Simulation summary

At the scalar-relativistic Hartree-Fock level, an isolated Ne⁰–Pd⁰ atom pair (lowest electronic state found, head-on collision, by centre-of-mass energy) (remark: not checked against measurements) shows a turning-point distance for a collision energy of 1000 eV of 0.4848 Å and a turning-point distance for a collision energy of 3000 eV of 0.318 Å.
At the scalar-relativistic Hartree-Fock level, an isolated Ga⁰–Sb⁰ atom pair (lowest electronic state found, head-on collision, by centre-of-mass energy) (remark: not checked against measurements) shows a turning-point distance for a collision energy of 1 eV of 2.143 Å, a turning-point distance for a collision energy of 3 eV of 1.959 Å, a turning-point distance for a collision energy of 10 eV of 1.685 Å, a turning-point distance for a collision energy of 30 eV of 1.405 Å, a turning-point distance for a collision energy of 100 eV of 1.120 Å and a turning-point distance for a collision energy of 300 eV of 0.890 Å.
At the scalar-relativistic LDA level, an isolated Sr⁰–Rh⁰ atom pair (lowest electronic state found, head-on collision, by centre-of-mass energy) (remark: not checked against measurements) shows a turning-point distance for a collision energy of 1 eV of 1.695 Å, a turning-point distance for a collision energy of 3 eV of 1.642 Å, a turning-point distance for a collision energy of 10 eV of 1.521 Å, a turning-point distance for a collision energy of 30 eV of 1.351 Å, a turning-point distance for a collision energy of 100 eV of 1.120 Å and a turning-point distance for a collision energy of 300 eV of 0.903 Å.
At the scalar-relativistic LDA level, an isolated C⁰–N⁰ atom pair (lowest electronic state found, head-on collision, by centre-of-mass energy) (remark: not checked against measurements) shows a turning-point distance for a collision energy of 1 eV of 0.860 Å, a turning-point distance for a collision energy of 3 eV of 0.841 Å, a turning-point distance for a collision energy of 10 eV of 0.788 Å, a turning-point distance for a collision energy of 30 eV of 0.694 Å, a turning-point distance for a collision energy of 100 eV of 0.538 Å and a turning-point distance for a collision energy of 300 eV of 0.3558 Å.
At the scalar-relativistic PBE0 level, an isolated Al⁰–In⁰ atom pair (lowest electronic state found, head-on collision, by centre-of-mass energy) (remark: not checked against measurements) shows a turning-point distance for a collision energy of 1 eV of 1.989 Å, a turning-point distance for a collision energy of 3 eV of 1.842 Å, a turning-point distance for a collision energy of 10 eV of 1.586 Å, a turning-point distance for a collision energy of 30 eV of 1.303 Å, a turning-point distance for a collision energy of 100 eV of 1.015 Å and a turning-point distance for a collision energy of 300 eV of 0.780 Å.
According to scalar-relativistic ωB97M-V, an isolated Li⁰–Hf⁰ atom pair (lowest electronic state found, head-on collision, by centre-of-mass energy) (remark: not checked against measurements; lacks spin-orbit coupling, which matters here) has a turning-point distance for a collision energy of 1 eV of 1.933 Å, a turning-point distance for a collision energy of 3 eV of 1.618 Å, a turning-point distance for a collision energy of 10 eV of 1.275 Å, a turning-point distance for a collision energy of 30 eV of 1.013 Å and a turning-point distance for a collision energy of 100 eV of 0.742 Å.
According to scalar-relativistic r²SCAN, an isolated In⁰–Ir⁰ atom pair (lowest electronic state found, head-on collision, by centre-of-mass energy) (remark: not checked against measurements) has a turning-point distance for a collision energy of 300 eV of 0.994 Å, a turning-point distance for a collision energy of 1000 eV of 0.748 Å and a turning-point distance for a collision energy of 3000 eV of 0.551 Å.
At the scalar-relativistic MP2 level, an isolated Y⁰–Te⁰ atom pair (lowest electronic state found, head-on collision, by centre-of-mass energy) (remark: not checked against measurements) shows a turning-point distance for a collision energy of 1 eV of 2.038 Å, a turning-point distance for a collision energy of 3 eV of 1.967 Å, a turning-point distance for a collision energy of 10 eV of 1.806 Å, a turning-point distance for a collision energy of 100 eV of 1.242 Å, a turning-point distance for a collision energy of 300 eV of 0.957 Å and a turning-point distance for a collision energy of 1000 eV of 0.702 Å.